Relaxed structures from a DFT study of interstitial H in amorphous Al-Sn-Zn oxide (Al:Sn:Zn = 1:2:4)

They can include metastable forms and reference structures, such as a clean host or a free molecule. Learned potentials proposed many of the starting structures, and made any amorphous part.

A periodic cell (Al10HO95Sn20Zn40, charge +1), relaxed in r2SCAN:
166
Lattice="12.6498 0 0 0 12.6498 0 0 0 12.6498" pbc="T T T"
O 12.079 0.605 0.048
O 7.387 6.036 0.042
O 10.133 8.086 0.118
O 5.404 11.076 0.156
Zn 5.538 3.139 0.263
O 4.362 6.938 0.275
O 5.456 1.248 0.515
O 1.81 5.988 0.477
O 12.427 3.638 0.695
Al 3.705 10.912 0.72
O 9.87 5.04 0.781
O 2.927 9.315 0.79
Sn 9.931 10.108 0.839
O 7.509 3.401 0.935
O 1.335 11.433 1.006
Sn 0.791 9.54 1.218
Sn 3.491 5.325 1.285
O 8.108 9.306 1.462
O 10.161 2.117 1.624
Zn 10.243 6.873 1.616
O 1.979 1.238 1.696
Zn 11.177 0.335 1.841
Zn 8.249 1.848 1.823
Zn 6.928 5.268 1.796
O 5.21 4.336 1.933
Zn 4.305 8.12 1.872
O 11.595 9.505 2.023
O 9.721 11.738 1.985
Zn 1.197 3.003 2.08
Sn 10.915 4.017 2.182
Zn 5.209 0.589 2.306
O 3.781 11.664 2.422
O 11.589 5.898 2.626
O 5.552 9.293 2.627
O 7.154 0.655 2.813
O 2.639 4.091 2.793
O 3.454 6.717 2.821
Sn 1.82 12.133 2.857
O 6.471 6.652 3.019
Sn 7.355 8.437 3.094
O 12.604 0.101 3.238
O 9.096 7.257 3.196
O 1.365 9.93 3.195
Zn 8.231 11.662 3.219
O 12.327 3.153 3.362
Zn 4.453 3.445 3.453
O 9.409 4.179 3.613
Zn 4.801 10.499 3.898
O 4.71 1.645 3.979
Zn 12.167 9.737 4.01
Zn 2.763 5.546 4.144
Zn 12.384 6.556 4.19
O 7.7 9.992 4.293
O 10.323 1.211 4.461
Sn 12.292 1.603 4.599
Sn 9.399 5.927 4.68
Zn 5.833 6.054 4.717
Zn 2.029 8.613 4.659
O 10.557 10.515 4.694
Zn 6.487 0.996 4.776
Zn 9.148 2.684 4.867
O 11.455 8.129 4.935
O 1.521 6.745 4.972
O 5.59 11.821 5.021
O 2.309 12.225 4.979
O 4.485 4.686 5.095
Zn 3.292 1.434 5.208
O 1.509 2.149 5.161
O 8.233 12.464 5.165
O 3.724 9.42 5.251
H 1.395 12.34 5.349
O 7.611 5.397 5.542
O 11.232 5.581 5.568
Sn 10.163 12.162 5.652
Al 10.087 9.117 5.762
O 7.444 2.385 5.884
O 6.192 7.591 5.867
O 0.933 9.775 5.93
O 12.268 12.603 5.923
O 9.095 7.576 5.973
Sn 7.116 11.007 6.091
Zn 2.686 10.671 6.319
O 12.061 2.471 6.547
O 9.576 3.752 6.5
Zn 4.817 8.634 6.641
O 8.98 10.396 6.72
Al 1.362 2.881 6.79
Al 4.285 4.27 6.83
Al 7.577 7.11 6.834
O 3.25 2.815 6.851
Zn 1.717 6.189 6.851
Zn 11.547 7.176 6.894
Sn 7.699 3.992 7.189
Sn 11.343 4.287 7.212
O 0.757 4.507 7.171
O 10.046 0.515 7.385
Zn 8.197 1.152 7.418
O 11.058 9.074 7.351
O 6.697 0.022 7.46
O 3.439 5.64 7.481
O 5.839 10.202 7.455
Sn 12.043 0.753 7.801
Sn 0.353 9.504 7.844
O 5.718 3.888 7.892
O 0.672 7.421 7.94
O 7.746 5.78 8.046
O 2.315 10.129 8.205
O 1.207 1.776 8.255
O 10.828 5.933 8.268
O 7.848 8.292 8.254
O 3.669 12.615 8.331
O 0.074 11.597 8.401
O 4.822 8.057 8.521
Zn 3.368 1.814 8.601
Zn 9.52 9.573 8.563
O 8.389 2.626 8.743
Sn 5.51 11.855 8.84
Zn 9.121 6.73 9.031
O 11.247 3.378 9.123
Zn 3.928 6.439 9.14
Zn 2.111 11.845 9.196
Sn 6.373 9.083 9.369
Zn 3.33 9.102 9.482
O 7.314 10.909 9.61
O 10.091 11.108 9.635
Al 5.497 4.051 9.734
Zn 1.02 6.407 9.679
O 11.455 0.967 9.774
Al 9.889 2.053 9.802
O 3.949 3.154 9.819
O 12.528 9.473 9.834
Zn 0.393 2.775 9.874
O 4.763 10.327 9.981
Zn 10.878 5.061 10.146
O 9.854 8.236 10.11
O 5.25 5.669 10.217
O 2.592 7.477 10.218
Zn 7.18 1.719 10.349
O 5.671 0.481 10.428
O 8.782 0.713 10.45
O 1.389 4.527 10.417
Sn 11.89 11.46 10.38
Al 8.668 11.61 10.516
O 9.113 5.653 10.703
O 1.114 11.978 10.812
O 12.109 6.353 10.945
O 6.672 3.456 10.957
Al 2.743 3.539 11.072
Sn 11.553 8.341 11.231
O 6.815 8.39 11.235
O 1.695 2.107 11.261
O 9.864 3.033 11.319
Zn 8.585 7.455 11.648
Zn 5.811 6.672 11.727
Al 5.062 0.012 12.017
Sn 8.466 4.368 12.087
O 11.437 10.359 12.063
O 8.605 10.859 12.089
Zn 2.521 7.562 12.169
O 3.338 12.297 12.242
Zn 0.364 5.16 12.287
Sn 1.459 0.501 12.45
O 3.732 3.92 12.444
O 0.6 8.306 12.381
Zn 11.191 2.276 12.495
Zn 6.93 9.954 12.628

A periodic cell (Al10HO95Sn20Zn40, charge +1), relaxed in HSE06:
166
Lattice="12.6498 0 0 0 12.6498 0 0 0 12.6498" pbc="T T T"
O 7.39 6.029 0.026
O 12.088 0.623 0.067
O 10.139 8.092 0.12
Zn 5.534 3.132 0.246
O 5.383 11.072 0.16
O 4.372 6.933 0.268
O 5.437 1.24 0.51
O 1.824 6.002 0.482
O 12.416 3.654 0.706
Al 3.686 10.921 0.727
O 9.854 5.028 0.8
O 2.922 9.319 0.798
Sn 9.924 10.112 0.82
O 7.506 3.396 0.91
O 1.338 11.429 1.004
Sn 0.799 9.545 1.216
Sn 3.498 5.326 1.273
O 8.112 9.306 1.454
O 10.159 2.128 1.641
Zn 10.239 6.865 1.621
O 1.964 1.223 1.693
Zn 11.174 0.337 1.846
Zn 8.243 1.851 1.805
Zn 6.911 5.283 1.776
O 5.21 4.336 1.916
Zn 4.313 8.118 1.861
O 11.597 9.518 1.985
O 9.727 11.722 1.978
Zn 1.193 3 2.083
Sn 10.916 4.021 2.195
Zn 5.209 0.591 2.305
O 3.762 11.663 2.427
O 11.593 5.892 2.628
O 5.561 9.28 2.638
O 7.158 0.656 2.811
O 2.642 4.097 2.775
O 3.487 6.698 2.805
Sn 1.808 12.131 2.849
O 6.509 6.657 3.032
Sn 7.367 8.444 3.085
O 12.61 0.108 3.248
O 9.104 7.269 3.21
O 1.34 9.927 3.189
Zn 8.233 11.66 3.22
O 12.318 3.138 3.363
Zn 4.454 3.46 3.448
O 9.431 4.196 3.631
Zn 4.797 10.489 3.906
O 4.709 1.655 3.977
Zn 12.115 9.731 3.955
Zn 2.768 5.556 4.125
Zn 12.37 6.55 4.207
O 7.703 9.979 4.295
O 10.332 1.216 4.477
Sn 12.292 1.603 4.607
Sn 9.397 5.942 4.684
Zn 5.858 6.047 4.722
Zn 2.001 8.629 4.684
O 10.551 10.525 4.71
Zn 6.493 0.994 4.771
Zn 9.165 2.701 4.884
O 11.447 8.139 4.928
O 1.521 6.742 4.965
O 5.618 11.809 5.013
O 2.295 12.23 4.96
O 4.488 4.69 5.096
Zn 3.281 1.442 5.195
O 1.497 2.153 5.166
O 8.248 12.456 5.167
O 3.714 9.426 5.266
H 1.386 12.344 5.329
O 7.634 5.387 5.548
O 11.21 5.587 5.586
Sn 10.171 12.171 5.65
Al 10.087 9.123 5.769
O 7.452 2.388 5.891
O 6.201 7.568 5.888
O 12.264 12.613 5.927
O 9.102 7.574 5.985
O 0.935 9.777 5.957
Sn 7.132 11.009 6.09
Zn 2.673 10.676 6.328
O 9.58 3.737 6.532
O 12.054 2.467 6.555
Zn 4.843 8.642 6.633
O 8.977 10.387 6.718
O 3.242 2.818 6.845
Al 1.351 2.877 6.793
Al 4.28 4.272 6.827
Zn 1.704 6.182 6.846
Al 7.587 7.102 6.844
Zn 11.527 7.178 6.908
Sn 7.703 3.985 7.194
Sn 11.339 4.281 7.222
O 0.741 4.499 7.167
O 10.052 0.5 7.379
Zn 8.202 1.149 7.418
O 11.063 9.075 7.353
O 5.864 10.203 7.45
O 6.704 0.009 7.465
O 3.428 5.633 7.479
Sn 12.038 0.751 7.8
O 5.718 3.887 7.885
O 0.668 7.424 7.938
Sn 0.352 9.499 7.851
O 7.75 5.766 8.043
O 1.2 1.769 8.249
O 2.301 10.134 8.222
O 10.829 5.919 8.274
O 7.851 8.275 8.268
O 0.065 11.597 8.398
O 3.686 12.612 8.356
O 4.835 8.069 8.522
Zn 3.376 1.818 8.584
Zn 9.522 9.57 8.565
O 8.386 2.619 8.743
Sn 5.524 11.85 8.842
Zn 9.119 6.717 9.038
O 11.25 3.38 9.132
Zn 3.945 6.445 9.125
Zn 2.107 11.848 9.205
Sn 6.383 9.087 9.361
Zn 3.344 9.104 9.468
O 7.323 10.902 9.607
O 10.088 11.107 9.636
Al 5.494 4.048 9.728
Zn 1.024 6.425 9.694
O 11.446 0.961 9.759
Al 9.888 2.053 9.805
O 3.948 3.151 9.817
O 12.518 9.472 9.83
Zn 0.405 2.776 9.864
O 4.784 10.326 9.966
Zn 10.887 5.071 10.148
O 9.866 8.227 10.116
O 5.254 5.663 10.204
O 2.606 7.479 10.215
O 5.681 0.46 10.435
Zn 7.18 1.714 10.357
O 1.388 4.523 10.427
Sn 11.886 11.45 10.36
O 8.784 0.711 10.451
Al 8.669 11.611 10.514
O 9.121 5.645 10.713
O 1.088 11.991 10.813
O 6.667 3.454 10.948
O 12.115 6.369 10.954
Al 2.743 3.533 11.071
Sn 11.551 8.35 11.237
O 6.818 8.392 11.218
O 1.699 2.103 11.268
O 9.852 3.026 11.324
Zn 8.592 7.456 11.646
Zn 5.815 6.673 11.709
Al 5.048 0.003 12.016
O 11.411 10.363 12.038
Sn 8.472 4.367 12.089
O 8.597 10.869 12.088
Zn 2.528 7.567 12.168
O 3.322 12.293 12.238
Zn 0.381 5.167 12.298
Sn 1.448 0.502 12.45
O 3.725 3.926 12.438
O 0.596 8.33 12.379
Zn 11.182 2.287 12.516
Zn 6.922 9.96 12.617

A periodic cell (Al10HO95Sn20Zn40, charge -1), relaxed in r2SCAN:
166
Lattice="12.6498 0 0 0 12.6498 0 0 0 12.6498" pbc="T T T"
O 7.415 6.078 0.011
Zn 6.965 9.915 0.002
O 10.148 8.098 0.108
O 5.449 11.028 0.059
Zn 5.508 3.126 0.292
O 4.436 6.891 0.341
O 5.545 1.233 0.488
O 1.846 6.054 0.532
O 12.438 3.687 0.613
Al 3.74 10.915 0.682
O 9.864 5.053 0.752
O 3.036 9.287 0.778
Sn 9.949 10.139 0.825
O 7.47 3.492 0.877
O 1.509 11.454 1.103
Sn 3.507 5.329 1.316
Sn 0.779 9.587 1.293
O 2.021 1.402 1.421
O 10.207 2.179 1.536
O 8.166 9.327 1.524
Zn 10.258 6.88 1.602
Zn 11.249 0.377 1.68
Zn 8.312 2.076 1.825
Zn 6.92 5.293 1.759
O 9.706 11.896 1.769
Zn 4.449 8.117 1.857
Zn 1.165 3.042 1.984
O 5.198 4.322 1.988
O 11.55 9.667 2
Sn 10.947 4.053 2.139
Zn 5.323 0.55 2.297
O 4.051 11.66 2.295
O 11.67 5.918 2.521
O 2.645 4.065 2.75
O 5.679 9.257 2.708
O 7.203 0.96 2.878
O 3.481 6.766 2.943
Sn 1.984 12.529 2.853
O 12.574 0.277 3.041
O 6.453 6.641 3.002
Sn 7.449 8.376 3.135
Zn 8.528 12.206 3.148
O 9.091 7.094 3.187
O 1.287 9.287 3.175
O 12.343 3.2 3.325
Zn 4.435 3.335 3.469
O 9.421 4.114 3.573
Zn 4.715 10.514 3.806
O 4.686 1.56 4.036
Zn 12.375 6.575 4.143
Zn 2.503 8.137 4.103
Zn 2.734 5.364 4.188
Zn 12.31 9.616 4.257
O 10.293 1.164 4.431
Sn 12.286 1.594 4.526
Sn 9.385 5.809 4.731
Zn 5.806 5.992 4.68
O 8.008 9.444 4.715
O 10.593 10.482 4.654
Zn 6.438 0.959 4.859
Zn 9.154 2.635 4.868
O 1.511 6.598 4.945
O 11.264 8.034 4.875
O 5.728 11.7 4.896
O 8.272 12.329 5.048
Zn 3.148 1.045 5.076
O 1.509 2.155 5.109
O 4.453 4.626 5.081
O 3.733 9.298 5.13
O 7.545 5.272 5.501
O 11.276 5.503 5.499
Al 9.842 9.08 5.601
Sn 10.201 12.089 5.667
O 7.48 2.3 5.913
O 0.79 9.706 5.913
O 12.249 12.604 5.873
O 6.088 7.419 5.957
H 1.446 12.385 6.011
O 9.087 7.389 6.069
Zn 2.557 10.43 6.146
Sn 7.162 10.9 6.051
O 2.395 12.34 6.245
O 9.566 3.815 6.443
O 12.034 2.465 6.487
Zn 4.789 8.617 6.623
Al 1.393 2.862 6.745
Al 4.256 4.274 6.834
Zn 1.683 6.188 6.841
Zn 11.452 7.187 6.798
O 9.023 10.472 6.779
O 3.212 2.868 6.908
Al 7.519 7.032 6.868
Sn 7.687 3.943 7.172
Sn 11.367 4.279 7.174
O 0.765 4.474 7.181
O 10.047 0.524 7.349
O 10.991 9.042 7.285
O 5.849 10.164 7.416
O 6.696 12.627 7.378
Zn 8.202 1.087 7.468
O 3.437 5.677 7.461
Sn 12.049 0.767 7.755
Sn 0.284 9.463 7.818
O 5.71 3.875 7.872
O 0.628 7.385 7.94
O 7.734 5.712 8.066
O 1.175 1.78 8.222
O 10.826 5.925 8.22
O 7.835 8.251 8.236
O 2.266 10.015 8.164
O 0.052 11.601 8.359
O 4.804 8.054 8.519
O 3.757 0.023 8.611
Zn 3.373 1.844 8.574
Zn 9.564 9.57 8.55
O 8.425 2.608 8.717
Sn 5.558 11.847 8.838
Zn 9.14 6.738 8.976
Zn 2.09 11.817 8.979
O 11.265 3.401 9.108
Zn 3.905 6.449 9.136
Sn 6.372 9.066 9.345
Zn 3.319 9.12 9.474
O 7.358 10.882 9.549
O 10.112 11.123 9.612
O 11.459 0.981 9.726
Al 5.52 4.073 9.709
Zn 1.043 6.458 9.671
Al 9.915 2.054 9.781
Zn 0.433 2.822 9.811
O 3.992 3.173 9.833
O 12.508 9.481 9.808
O 4.801 10.305 9.953
Zn 10.925 5.109 10.099
O 9.869 8.242 10.096
O 5.25 5.686 10.2
O 2.617 7.491 10.274
O 5.827 0.441 10.443
O 8.819 0.701 10.436
Zn 7.237 1.746 10.392
O 1.428 4.574 10.431
Sn 11.909 11.504 10.356
Al 8.684 11.594 10.492
O 9.154 5.68 10.664
O 1.17 11.928 10.726
O 6.728 3.502 10.905
O 12.133 6.396 10.944
Al 2.77 3.546 11.059
O 1.726 2.109 11.159
O 6.826 8.38 11.214
Sn 11.572 8.388 11.237
O 9.854 3.035 11.292
Zn 8.617 7.484 11.605
Zn 5.826 6.678 11.702
Sn 8.479 4.408 12.032
O 11.425 10.398 12.016
O 8.609 10.799 12.044
Al 5.136 12.638 11.991
Zn 2.541 7.651 12.227
O 3.405 12.294 12.178
Sn 1.518 0.467 12.325
Zn 0.426 5.232 12.272
Zn 11.253 2.307 12.416
O 0.611 8.389 12.406
O 12.113 0.591 12.519
O 3.737 3.938 12.453

A periodic cell (Al10HO95Sn20Zn40, charge -1), relaxed in HSE06:
166
Lattice="12.6498 0 0 0 12.6498 0 0 0 12.6498" pbc="T T T"
O 5.429 11.031 0.049
O 10.153 8.106 0.112
Zn 5.5 3.126 0.276
O 4.445 6.889 0.342
O 5.519 1.231 0.472
O 1.857 6.066 0.529
O 12.421 3.705 0.624
Al 3.725 10.924 0.686
O 9.846 5.038 0.772
O 3.029 9.295 0.782
Sn 9.947 10.147 0.811
O 7.463 3.487 0.86
O 1.506 11.454 1.108
Sn 3.509 5.339 1.308
Sn 0.774 9.596 1.301
O 1.999 1.405 1.401
O 8.169 9.34 1.524
O 10.2 2.187 1.553
Zn 10.258 6.87 1.599
Zn 11.243 0.376 1.692
Zn 6.904 5.306 1.742
Zn 8.299 2.065 1.798
Zn 4.438 8.125 1.849
O 9.703 11.888 1.768
Zn 1.158 3.054 1.982
O 5.192 4.332 1.974
O 11.549 9.699 1.968
Sn 10.939 4.052 2.154
Zn 5.313 0.548 2.282
O 4.051 11.653 2.294
O 11.657 5.906 2.538
O 2.649 4.078 2.732
O 5.686 9.241 2.708
Sn 1.971 12.553 2.829
O 7.202 0.938 2.856
O 3.48 6.77 2.932
O 6.492 6.639 3.023
O 12.575 0.288 3.053
Sn 7.458 8.384 3.127
Zn 8.497 12.167 3.135
O 9.1 7.116 3.191
O 1.259 9.251 3.168
O 12.335 3.19 3.326
Zn 4.435 3.349 3.465
O 9.439 4.135 3.596
Zn 4.732 10.511 3.805
O 4.692 1.57 4.022
Zn 2.496 8.133 4.112
Zn 2.753 5.373 4.176
Zn 12.367 6.557 4.164
Zn 12.309 9.601 4.281
O 10.312 1.175 4.45
Sn 12.294 1.598 4.536
Sn 9.389 5.841 4.721
Zn 5.845 5.975 4.694
O 8.001 9.445 4.706
O 10.597 10.481 4.665
Zn 6.446 0.964 4.839
Zn 9.175 2.653 4.886
O 1.512 6.581 4.946
O 11.252 8.024 4.884
O 5.762 11.693 4.887
Zn 3.137 1.038 5.039
O 8.295 12.321 5.042
O 1.505 2.162 5.118
O 4.461 4.629 5.086
O 3.732 9.3 5.135
O 7.588 5.259 5.51
O 11.244 5.497 5.523
Al 9.836 9.087 5.607
Sn 10.217 12.097 5.648
O 7.482 2.304 5.914
O 0.789 9.691 5.929
O 12.254 12.612 5.875
O 6.099 7.389 5.981
H 1.454 12.397 6.011
O 9.085 7.397 6.074
Sn 7.181 10.909 6.052
Zn 2.546 10.426 6.151
O 2.403 12.337 6.222
O 12.034 2.46 6.498
O 9.575 3.76 6.499
Zn 4.823 8.621 6.61
Al 1.386 2.856 6.755
Al 4.252 4.281 6.838
Zn 1.67 6.175 6.845
Zn 11.426 7.186 6.814
O 9.022 10.458 6.768
O 3.202 2.885 6.921
Al 7.532 7.025 6.884
Sn 7.696 3.933 7.179
Sn 11.36 4.267 7.191
O 0.748 4.463 7.188
O 10.054 0.497 7.335
O 10.999 9.043 7.293
O 5.876 10.163 7.406
O 6.709 12.614 7.384
Zn 8.216 1.085 7.453
O 3.432 5.68 7.462
Sn 12.041 0.761 7.752
Sn 0.283 9.453 7.823
O 5.715 3.878 7.868
O 0.627 7.387 7.943
O 7.744 5.695 8.065
O 1.167 1.765 8.219
O 10.825 5.91 8.227
O 2.251 10.021 8.174
O 7.837 8.236 8.256
O 0.041 11.597 8.352
O 4.818 8.07 8.519
Zn 9.567 9.566 8.55
O 3.769 0.02 8.606
Zn 3.395 1.845 8.564
O 8.414 2.589 8.724
Sn 5.567 11.846 8.834
Zn 9.14 6.723 8.989
Zn 2.087 11.827 8.978
O 11.269 3.401 9.127
Zn 3.926 6.46 9.127
Sn 6.38 9.073 9.339
Zn 3.33 9.125 9.458
O 7.359 10.88 9.55
O 10.103 11.12 9.609
O 11.441 0.966 9.709
Al 5.524 4.073 9.707
Zn 1.047 6.482 9.688
Al 9.909 2.047 9.791
Zn 0.45 2.831 9.795
O 3.997 3.173 9.835
O 12.499 9.478 9.805
O 4.816 10.31 9.931
Zn 10.934 5.12 10.105
O 9.88 8.233 10.105
O 5.257 5.683 10.194
O 2.632 7.499 10.274
Sn 11.902 11.49 10.329
O 5.821 0.431 10.439
O 8.817 0.697 10.449
Zn 7.232 1.739 10.391
O 1.431 4.574 10.438
Al 8.683 11.594 10.492
O 9.162 5.672 10.679
O 1.142 11.946 10.719
O 6.728 3.501 10.9
O 12.14 6.415 10.954
Al 2.772 3.546 11.057
O 1.732 2.109 11.155
O 6.826 8.385 11.202
Sn 11.568 8.399 11.244
O 9.836 3.026 11.3
Zn 8.622 7.485 11.606
Zn 5.828 6.682 11.693
Sn 8.479 4.406 12.036
O 11.398 10.405 11.987
O 8.604 10.806 12.044
Al 5.113 12.634 11.98
Zn 2.536 7.665 12.227
O 3.383 12.292 12.175
Sn 1.501 0.473 12.315
Zn 0.439 5.236 12.278
Zn 11.238 2.317 12.437
O 3.729 3.948 12.45
O 0.602 8.418 12.41
O 12.118 0.611 12.539
O 7.416 6.071 12.648
Zn 6.959 9.93 12.641

A periodic cell (Al10HO95Sn20Zn40, charge -1), relaxed in r2SCAN:
166
Lattice="12.6498 0 0 0 12.6498 0 0 0 12.6498" pbc="T T T"
O 12.128 0.575 0.013
O 7.396 6.007 0.004
O 10.008 8.039 0.025
O 5.414 11.157 0.119
Zn 5.545 3.189 0.254
O 1.833 6.091 0.437
O 4.52 6.819 0.385
O 5.51 1.303 0.5
O 3.293 9.259 0.538
Al 3.638 10.956 0.6
O 12.465 3.649 0.712
O 9.939 5.049 0.783
Sn 9.711 10.048 0.854
O 1.691 11.332 0.947
O 7.526 3.423 0.956
Sn 3.468 5.369 1.278
Sn 0.196 9.861 1.271
O 7.928 9.204 1.41
O 10.204 2.089 1.632
O 2.025 1.251 1.663
Zn 4.419 8.19 1.747
H 12.014 11.309 1.728
Zn 11.171 0.249 1.849
Zn 8.283 1.86 1.825
Zn 6.892 5.317 1.763
Zn 10.434 7.146 1.76
O 5.182 4.366 1.948
O 9.586 11.74 1.939
Zn 1.2 2.972 2.099
O 11.116 9.076 2.068
Sn 10.931 4.033 2.201
Zn 5.242 0.571 2.274
O 3.884 11.688 2.317
O 11.601 5.9 2.682
O 7.167 0.702 2.83
O 2.632 4.144 2.768
O 5.519 9.265 2.812
O 3.331 6.906 2.869
Sn 1.917 12.135 2.857
O 6.424 6.633 3.042
Sn 7.315 8.42 3.148
O 1.238 9.789 3.111
O 0.049 0.163 3.212
O 9.036 7.221 3.212
Zn 8.19 11.685 3.256
O 12.344 3.146 3.383
Zn 4.444 3.426 3.434
O 9.425 4.157 3.634
Zn 4.683 10.602 3.908
O 4.728 1.661 3.97
Zn 2.43 8.325 3.987
Zn 2.794 5.514 4.167
Zn 12.425 6.523 4.246
O 7.787 9.968 4.316
Zn 12.359 9.67 4.377
O 10.37 1.193 4.452
Sn 12.361 1.558 4.615
Sn 9.407 5.921 4.685
Zn 5.841 6.025 4.742
O 10.618 10.475 4.725
Zn 6.486 1.023 4.773
O 2.598 12.139 4.756
Zn 9.199 2.655 4.885
O 1.552 6.721 4.97
O 11.403 8.044 5.005
O 5.67 11.833 4.975
O 4.465 4.683 5.103
Zn 3.276 1.264 5.154
O 1.556 2.151 5.172
O 3.627 9.364 5.16
O 8.271 12.463 5.178
O 7.612 5.372 5.552
O 11.227 5.528 5.574
Sn 10.197 12.143 5.651
Al 10.055 9.098 5.78
O 7.464 2.375 5.889
O 6.146 7.567 5.894
O 9.056 7.558 5.987
O 0.764 9.776 6.006
Zn 2.427 10.668 6.028
O 12.231 12.581 5.951
Sn 7.131 11.002 6.084
O 9.587 3.71 6.538
O 12.083 2.457 6.554
Zn 4.734 8.667 6.576
O 8.974 10.382 6.739
Al 1.393 2.872 6.799
Al 4.268 4.268 6.848
Al 7.544 7.094 6.843
O 3.253 2.82 6.892
Zn 1.714 6.225 6.851
Zn 11.559 7.175 6.908
Sn 7.706 3.975 7.193
Sn 11.364 4.268 7.216
O 0.773 4.503 7.17
O 6.694 0.02 7.445
O 10.038 0.498 7.401
Zn 8.207 1.135 7.42
O 11.023 9.052 7.392
O 5.815 10.199 7.411
O 3.426 5.64 7.502
Sn 12.04 0.74 7.806
O 5.718 3.878 7.89
Sn 0.317 9.508 7.915
O 0.67 7.419 7.992
O 7.74 5.762 8.052
O 7.807 8.272 8.244
O 2.28 10.134 8.152
O 1.2 1.77 8.272
O 10.843 5.919 8.266
O 3.67 12.638 8.38
O 4.75 8.075 8.471
O 0.03 11.594 8.457
Zn 3.362 1.824 8.621
Zn 9.495 9.575 8.581
O 8.391 2.613 8.761
Sn 5.501 11.862 8.822
Zn 9.126 6.711 9.011
O 11.253 3.385 9.145
Zn 3.869 6.48 9.16
Zn 2.101 11.821 9.174
Sn 6.321 9.074 9.313
Zn 3.282 9.135 9.456
O 7.311 10.887 9.555
Al 5.489 4.053 9.728
Zn 1.045 6.439 9.729
O 10.079 11.095 9.689
O 11.447 0.97 9.786
Al 9.894 2.041 9.826
O 3.941 3.169 9.838
Zn 0.389 2.776 9.879
O 12.508 9.482 9.912
O 4.754 10.331 9.948
Zn 10.92 5.091 10.145
O 9.848 8.213 10.058
O 5.231 5.68 10.165
Zn 7.201 1.757 10.342
O 2.581 7.534 10.298
O 5.73 0.496 10.394
O 1.381 4.55 10.432
Sn 11.869 11.494 10.439
O 8.778 0.7 10.463
Al 8.624 11.598 10.512
O 9.129 5.602 10.674
O 1.118 11.952 10.822
O 6.651 3.473 10.965
O 12.127 6.388 10.987
Al 2.729 3.553 11.081
O 6.759 8.357 11.174
O 1.68 2.124 11.255
Sn 11.499 8.344 11.271
O 9.881 2.988 11.356
Zn 8.527 7.409 11.599
Zn 5.804 6.627 11.686
Al 5.118 0.075 11.993
Sn 8.54 4.37 12.134
O 11.327 10.372 12.125
O 8.485 10.818 12.063
O 3.394 12.4 12.1
Zn 0.377 5.191 12.332
Zn 2.398 7.8 12.275
Sn 1.517 0.496 12.437
Zn 11.243 2.262 12.528
O 3.698 3.932 12.463
O 0.479 8.457 12.569
Zn 6.79 9.899 12.556
